Calculated properties

| formula | symmetry | theory | resistivity times mean free path along worst axis [×10⁻¹⁶ Ω m²] |
|---|---|---|---|
| monoclinic Sr3Ga4Ge4 | #12 | r2SCAN | 52.1 |